Within r²SCAN+rVV10, rhombohedral MgSiN2 (11-20) (R-3m) (8.5 Å slab) is found to have an ionization potential of 4.9 eV.

Within HSE06@PBE, a neutral N vacancy (site 1 of 4) in Mg2SnSiN4 (Pc) (32-atom cell) is found to have a calculated widest gap in the density of states around EF of 1.279 eV, a calculated ε(lowest unoccupied) − ε(highest occupied) of 0.827 eV, a net magnetic moment of the simulation cell (spin only) of 1 μ_B and a highest spin moment of any atom of 0.129 μ_B.

monoclinic GaAl3InSb5 (Pm) was studied in PET-OMat-S (machine-learned potential), where its bulk elastic modulus equals 44 GPa.

zinc-blende BSb (110) (7.5 Å slab) was studied in PBE, where its mean nearest-neighbour distance equals 2.244 Å, its z_max − z_min of the slab's atomic positions equals 6.018 Å and its minimum nearest-neighbour distance equals 2.220 Å.

tetragonal WMgO4 (110) (I41/amd) (9.5 Å slab) was studied in LDA (remark: doubtful: it includes the strain energy of another functional's geometry), where its specific surface energy equals 0.7 J/m².

monoclinic Zr2Si2SO7 (Cm) was studied in r²SCAN, where its directional harmonic mean hole mass ⟨1/mh*⟩⁻¹ equals 1.577 m0.

Within PBEsol+D3(BJ), a 2D form of trigonal C2As2Te (P-3m1) (number of layers: 1) is found to have a ΔEf of 0.9 eV per atom.

CdTe (110) (9.3 Å slab) was studied in LAK, where its ionization potential equals 5.5 eV. When it is measured, the ionisation energy is 5.79 eV (single crystal, (110) face, 1x1 surface).

Within PBE+D3, the point defect Si_Ge^{0} (site 2 of 9) in monoclinic Ge9Si (Cm) (30-atom supercell, Si-rich conditions) (remark: doubtful: it includes the strain energy of another functional's geometry) is found to have an energy of formation of 0.0 eV.

Fe substituting for Co in Co2Al5 (C2/m) (25% Fe) was studied in PBEsol, where its DOS within ~0.4 eV of EF equals 0.449 states/eV per atom.

A neutral Ge vacancy in diamond-cubic Ge (Fd-3m) (32-atom cell, from the pure elements) was studied in MACE-MPA-0 (machine-learned potential), where its energy of formation equals 1.8 eV. In experiments on Ge (diamond cubic, Fd-3m), the vacancy formation energy is 2 eV (approximate, charged vacancies, quenching).

Within LDA, rhombohedral ZrYCl2 (R3m) is found to have a ΔEf of -1.6 eV per atom.